According to DFT-LDA, MgGeO3 (space group #140) (pressure: 10 GPa) (remark: doubtful) has a directionally averaged hole effective mass (harmonic mean) of 2.114 m_0.